Calculated properties

Calculations on Zn(i) in Cd2HgTe3 [No. 9] with the study of a defect (r2SCAN+rVV10, against HSE06's band edges) yield a defect formation energy E_f (EF at midgap, most favorable chemical potentials) of 1.33 eV and an interstitial E_f at EF = Eg/2 (elemental chemical potential) of 0.58 eV.